First-principles data

According to r²SCAN+rVV10, the reaction Si2H6(g) → Si2H5* + H* (dissociative adsorption) at the two atoms of one dimer (bare Si and bare Si) on biaxially strained (−1.5%) clean Si(001)-(2×1) (periodic surface cell, 2.29 nm²) (remark: not checked against measurements) has an energy of adsorption before reaction, with negative values for bound states of -0.63 eV and a ΔE_rxn from the separated reactants to the product of -2.51 eV.
At the rev-vdW-DF2//r²SCAN+rVV10 level, the etch step (*O)3SiF + HF(g) → (*O)2SiF2 + *OH (HF breaking the Si-O back bond, with a neighbouring group of the surface as the proton's relay) on amorphous SiO2 with 4.1 OH per nm² (at a site where one Si atom starts bonded to F at 1.59, O at 1.60, O at 1.63, O at 1.63 Å, 1.45 nm² cell) (remark: not checked against measurements; one patch of a glass that a learned potential made; one site of one small amorphous model; the reference surface relaxed to a lower form; the surface is metastable, as it has a lower form) shows an energy of adsorption before the reaction step (negative if bound) of -0.59 eV, a ΔE from the separated reactants to the product of -1.38 eV and a lowest reaction energy found among the sites, separated reactants to product of -1.53 eV.